With PBEsol, we obtain for RbK3Na2Li2Te4 in #42 an energy of formation of -1.00 eV/atom.

Calculations on an YCu2Si2(100) slab in #139 (3.9-Å-thick slab) with PET-OMAD-S (machine-learned potential) yield a surface energy of 1.68 J/m2.